{"compound": "In2PSb", "space_group": "I-42d, tetragonal", "method": "DFT-r2SCAN", "unit cell dimension a [Å]": 6.236, "unit cell dimension c [Å]": 12.38, "mass density [g/cc]": 5.276, "mean nearest-neighbour distance [Å]": 2.639, "mean nearest-neighbour (NN) distance of phosphorus for a coordination number of 4 [Å]": 2.578}
{"compound": "Al3Ti2Hf4C3", "space_group": "C2/c, monoclinic", "system": "boron-for-carbon substitution (B_C) (site 2 of 2), 1 in 6", "method": "DFT-r2SCAN", "unit cell dimension a [Å]": 9.648, "lattice parameter b [Å]": 5.571, "unit cell dimension c [Å]": 14.46, "mean distance between the dopant and its 6 nearest neighbours [Å]": 2.260, "relative change in volume per atom [%]": 1.209}
{"compound": "Sc4Sb2AsTe", "space_group": "P2/m", "system": "Bi substituting for As, 1 in 4", "method": "DFT-r2SCAN", "unit cell dimension a [Å]": 7.122, "lattice parameter b [Å]": 4.106, "unit cell dimension c [Å]": 7.125, "mean distance between the dopant and its 6 nearest neighbours [Å]": 2.978, "relative change in volume per atom [%]": 1.747}
{"compound": "Ir7Ti4Si6", "space_group": "Im-3m, cubic", "system": "tantalum-for-titanium substitution (Ta_Ti), 1 in 8", "method": "DFT-PBEsol", "unit cell dimension a [Å]": 7.858, "mean distance between the dopant and its 12 nearest neighbours [Å]": 2.809, "relative change in volume per atom [%]": 0.317}